- In3 Pd1 Rh2 Y3 (space group P-62m, No. 189): PET-OMAD-S (machine-learned potential) Hill-averaged shear modulus GH 30.13 GPa, modulus of elasticity (Hill average) 82.04 GPa, elastic stiffness c11 134.4 GPa, elastic stiffness c12 83.99 GPa, elastic stiffness c13 85.09 GPa, elastic stiffness c33 114.1 GPa
- As7 Ga1 In6 (space group R3, No. 146): SevenNet-l3i5+D3(BJ) (machine-learned potential) Hill-averaged shear modulus GH 22.40 GPa, modulus of elasticity (Hill average) 59.28 GPa, elastic stiffness c11 88.71 GPa, elastic stiffness c12 41.05 GPa, elastic stiffness c13 37.61 GPa, elastic stiffness c33 92.39 GPa
- K2 Se2 Zn1 (space group Ibam, No. 72), cell parameters taken from K2MnSe2: PET-OMat-S (machine-learned potential) Hill-averaged shear modulus GH 9.85 GPa, modulus of elasticity (Hill average) 25.09 GPa, polycrystalline Poisson's ratio ν (Hill average) 0.274, polycrystalline P-wave velocity 3.137 km/s, polycrystalline transverse sound velocity 1.751 km/s, ΘD (elastic) 184.4 K
- Au1 C4 Cu1 Rb2 (space group P4/mmm, No. 123): PET-MAD-S 1.6+D3(BJ) (machine-learned potential) Hill-averaged shear modulus GH 16.15 GPa, modulus of elasticity (Hill average) 42.09 GPa, elastic stiffness c11 29.06 GPa, elastic stiffness c12 17.95 GPa, elastic stiffness c13 -1.20 GPa, elastic stiffness c33 354.1 GPa
- Co4 Mn1 Pd1 (space group P3m1, No. 156): PET-OMat-S (machine-learned potential) Hill-averaged shear modulus GH 87.02 GPa, modulus of elasticity (Hill average) 227.4 GPa, elastic stiffness c11 328.5 GPa, elastic stiffness c12 146.4 GPa, elastic stiffness c13 117.8 GPa, elastic stiffness c33 343.1 GPa
- Al2 I1 Na1 S3 (space group Cm, No. 8): PET-OMat-S (machine-learned potential) Hill-averaged shear modulus GH 12.93 GPa, modulus of elasticity (Hill average) 33.13 GPa, polycrystalline Poisson's ratio ν (Hill average) 0.281, polycrystalline P-wave velocity 4.034 km/s, polycrystalline transverse sound velocity 2.226 km/s, ΘD (elastic) 245.3 K
- C8H9N3O2S2 (space group P-1, No. 2): rVV10 Hill-averaged shear modulus GH 6.88 GPa, modulus of elasticity (Hill average) 18.04 GPa, polycrystalline Poisson's ratio ν (Hill average) 0.311
- Cu1 In1 S1 Se1 (space group C2, No. 5), ordering with P1 symmetry, 50% of pairs unlike: DFT (PBEsol) Hill-averaged shear modulus GH 21.33 GPa, modulus of elasticity (Hill average) 57.69 GPa, frequency of the highest optical mode at Γ in the computed cell 331.0 cm⁻¹, energy difference ΔE with respect to the Cc ordered configuration 60.08 meV/atom, polycrystalline Poisson's ratio ν (Hill average) 0.353, polycrystalline P-wave velocity 4.180 km/s
- Mo1 Ta4 (space group R-3m, No. 166): PET-OMat-S (machine-learned potential) Hill-averaged shear modulus GH 47.09 GPa, modulus of elasticity (Hill average) 130.9 GPa, elastic stiffness c11 254.5 GPa, elastic stiffness c12 170.2 GPa, elastic stiffness c13 164.3 GPa, elastic stiffness c33 274.2 GPa
- Cu1 La3 S7 Sn1 (space group P6_3, No. 173): DFT (r2SCAN) Hill-averaged shear modulus GH 27.34 GPa, modulus of elasticity (Hill average) 70.83 GPa, elastic stiffness c11 107.9 GPa, elastic stiffness c12 34.45 GPa, elastic stiffness c13 47.72 GPa
- Se4 Sn1 Te1 (space group C2/m, No. 12): rev-vdW-DF2 Hill-averaged shear modulus GH 16.37 GPa, modulus of elasticity (Hill average) 41.74 GPa, polycrystalline Poisson's ratio ν (Hill average) 0.275
- Ag1 Co2 Nb1 (space group Pm-3m, No. 221): PET-OMat-S (machine-learned potential) Hill-averaged shear modulus GH 49.68 GPa, modulus of elasticity (Hill average) 134.6 GPa, frequency of the highest optical mode at Γ in the computed cell 278.2 cm⁻¹, energy difference ΔE with respect to the Fm-3m ordered configuration -26.53 meV/atom, polycrystalline Poisson's ratio ν (Hill average) 0.354, polycrystalline P-wave velocity 4.868 km/s
- Cd2 Mg2 S1 Se3 (space group P3m1, No. 156): MACE-MPA-0 (machine-learned potential) Hill-averaged shear modulus GH 15.46 GPa, modulus of elasticity (Hill average) 41.47 GPa, elastic stiffness c11 65.52 GPa, elastic stiffness c12 37.07 GPa, elastic stiffness c13 28.37 GPa, elastic stiffness c33 73.58 GPa
- Cu2 Se4 Sr1 (space group I4_1/a, No. 88): MACE-MPA-0 (machine-learned potential) Hill-averaged shear modulus GH 12.53 GPa, modulus of elasticity (Hill average) 34.28 GPa, elastic stiffness c11 57.53 GPa, elastic stiffness c12 31.97 GPa, elastic stiffness c13 30.31 GPa, elastic stiffness c33 98.01 GPa
- C2 Ga13 (space group R-3m, No. 166): PET-OMat-S (machine-learned potential) Hill-averaged shear modulus GH 34.16 GPa, modulus of elasticity (Hill average) 85.73 GPa, elastic stiffness c11 98.90 GPa, elastic stiffness c12 36.47 GPa, elastic stiffness c13 29.88 GPa, elastic stiffness c33 137.9 GPa
- Ru2 Ti3 Tl3 (space group P-62m, No. 189): MACE-MPA-0 (machine-learned potential) Hill-averaged shear modulus GH 43.61 GPa, modulus of elasticity (Hill average) 116.2 GPa, elastic stiffness c11 174.2 GPa, elastic stiffness c12 110.2 GPa, elastic stiffness c13 64.59 GPa, elastic stiffness c33 212.8 GPa
- GaAlN2 (space group C2/m): PET-OMAD-S+D3(BJ) (machine-learned potential) Hill-averaged shear modulus GH 109.1 GPa, modulus of elasticity (Hill average) 257.4 GPa, polycrystalline Poisson's ratio ν (Hill average) 0.180, polycrystalline P-wave velocity 7.864 km/s, polycrystalline transverse sound velocity 4.912 km/s, ΘD (elastic) 714.7 K
- Ba1 Co3 Cu2 (space group P6/mmm, No. 191): MACE-MPA-0 (machine-learned potential) Hill-averaged shear modulus GH 33.22 GPa, modulus of elasticity (Hill average) 89.12 GPa, elastic stiffness c11 126.0 GPa, elastic stiffness c12 84.62 GPa, elastic stiffness c13 64.92 GPa, elastic stiffness c33 162.9 GPa
- Ag1 Cu1 Hf2 K2 Se6 (space group Amm2, No. 38): SevenNet-0 (machine-learned potential) Hill-averaged shear modulus GH 12.86 GPa, modulus of elasticity (Hill average) 33.47 GPa, polycrystalline Poisson's ratio ν (Hill average) 0.301, polycrystalline P-wave velocity 2.767 km/s, polycrystalline transverse sound velocity 1.477 km/s, ΘD (elastic) 167.2 K
- Mg2CdZn4O7 (space group R3m): MACE-MPA-0 (machine-learned potential) Hill-averaged shear modulus GH 38.50 GPa, modulus of elasticity (Hill average) 103.9 GPa, elastic stiffness c11 176.9 GPa, elastic stiffness c12 82.97 GPa, elastic stiffness c13 74.83 GPa, elastic stiffness c33 214.6 GPa
- Ca2 Mg1 O3 (space group P-3m1, No. 164): MACE-MPA-0 (machine-learned potential) Hill-averaged shear modulus GH 75.30 GPa, modulus of elasticity (Hill average) 185.4 GPa, elastic stiffness c11 209.8 GPa, elastic stiffness c12 73.32 GPa, elastic stiffness c13 55.81 GPa, elastic stiffness c33 244.5 GPa
- Ba1 Mg1 Sr2 Te4 (space group P2/m, No. 10): MACE-MPA-0 (machine-learned potential) Hill-averaged shear modulus GH 18.01 GPa, modulus of elasticity (Hill average) 46.07 GPa, polycrystalline Poisson's ratio ν (Hill average) 0.279, polycrystalline P-wave velocity 3.505 km/s, polycrystalline transverse sound velocity 1.940 km/s, ΘD (elastic) 193.6 K
- ordered AgBr0.5I0.5 (space group P4/mmm, No. 123), cell parameters taken from Na2BrI: DFT-LDA Hill-averaged shear modulus GH 5.00 GPa, modulus of elasticity (Hill average) 14.01 GPa, elastic stiffness c11 36.29 GPa, elastic stiffness c12 12.74 GPa, elastic stiffness c13 21.83 GPa
- Ag7 Ge1 (space group Fm-3m, No. 225): PET-OMAD-S (machine-learned potential) Hill-averaged shear modulus GH 28.54 GPa, modulus of elasticity (Hill average) 78.81 GPa, elastic stiffness c11 131.9 GPa, elastic stiffness c12 98.95 GPa, elastic stiffness c44 41.25 GPa, polycrystalline Poisson's ratio ν (Hill average) 0.381
- Ag1 Ga2 Mg6 (space group P-62m, No. 189): SevenNet-l3i5 (machine-learned potential) Hill-averaged shear modulus GH 12.34 GPa, modulus of elasticity (Hill average) 33.96 GPa, elastic stiffness c11 69.90 GPa, elastic stiffness c12 39.51 GPa, elastic stiffness c13 39.89 GPa, elastic stiffness c33 45.85 GPa
- Al1 Ga1 In1 P3 (space group P3m1, No. 156): PET-MAD-S 1.6 (machine-learned potential) Hill-averaged shear modulus GH 39.99 GPa, modulus of elasticity (Hill average) 101.6 GPa, elastic stiffness c11 134.0 GPa, elastic stiffness c12 46.26 GPa, elastic stiffness c13 38.43 GPa, elastic stiffness c33 149.1 GPa
- As2 Ba1 Ge1 O8 (space group C2/m, No. 12): SevenNet-l3i5 (machine-learned potential) Hill-averaged shear modulus GH 38.55 GPa, modulus of elasticity (Hill average) 94.76 GPa, polycrystalline Poisson's ratio ν (Hill average) 0.229, polycrystalline P-wave velocity 4.907 km/s, polycrystalline transverse sound velocity 2.909 km/s, ΘD (elastic) 390.5 K
- Ti2V2C3 (space group R3m): PET-OMAD-S (machine-learned potential) Hill-averaged shear modulus GH 77.31 GPa, modulus of elasticity (Hill average) 205.3 GPa, elastic stiffness c11 407.9 GPa, elastic stiffness c12 120.3 GPa, elastic stiffness c13 88.52 GPa, elastic stiffness c33 384.2 GPa
- Ni1 O3 Zr1 (space group R-3, No. 148): rigid-ion Morse (force field) Hill-averaged shear modulus GH 64.84 GPa, modulus of elasticity (Hill average) 171.6 GPa, elastic stiffness c11 295.8 GPa, elastic stiffness c12 129.1 GPa, elastic stiffness c13 98.98 GPa, elastic stiffness c33 229.2 GPa
- Al3 In1 La4 O12 (space group P-1, No. 2): MACE-MPA-0 (machine-learned potential) Hill-averaged shear modulus GH 90.42 GPa, modulus of elasticity (Hill average) 230.6 GPa, polycrystalline Poisson's ratio ν (Hill average) 0.275, polycrystalline P-wave velocity 6.679 km/s, polycrystalline transverse sound velocity 3.720 km/s, ΘD (elastic) 538.9 K
- Al1 Ga1 Ni3 Ta1 (space group Pmma, No. 51): MACE-MPA-0 (machine-learned potential) Hill-averaged shear modulus GH 66.92 GPa, modulus of elasticity (Hill average) 178.3 GPa, frequency of the highest optical mode at Γ in the computed cell 309.0 cm⁻¹, energy difference ΔE with respect to the Pmmm ordered configuration 2.972 meV/atom, polycrystalline Poisson's ratio ν (Hill average) 0.332, polycrystalline P-wave velocity 5.223 km/s
- C4 Hf2 V1 W1 (space group C2/m, No. 12): SevenNet-0 (machine-learned potential) Hill-averaged shear modulus GH 97.88 GPa, modulus of elasticity (Hill average) 263.4 GPa, polycrystalline Poisson's ratio ν (Hill average) 0.346, polycrystalline P-wave velocity 5.883 km/s, polycrystalline transverse sound velocity 2.858 km/s, ΘD (elastic) 428.8 K